Calculated properties

[PBE0-D3(BJ)] the gas-phase reaction ScCl2(NHtBu) → ScCl2 + NHtBu: length of the Sc-N bond to the dissociating ligand before dissociation = 1.938 Å, total Mayer-Wiberg bond order to the leaving ligand = 1.10, relaxed force constant of the bond that breaks = 301 N/m, net Bader charge on the leaving group in the reactant = -0.55 e, electronic dissociation energy to frozen fragments = 404 kJ/mol